Calculated properties

hybrid DFT (HSE06) run on GeO2 on Ge(001), Ge atom (bonded to 3 Ge at 2.47 to 2.49 Å; 0.0 Å from the defect's centre; 1.3 Å into the Ge from the interface) at a Ge dangling bond (backed by three Ge) (charge -1; 1.3 Å into the Ge from the interface) in a stack (remark: one small model of the interface) finished: germanium partial atomic charge (IAO scheme, ground state) = -0.21 e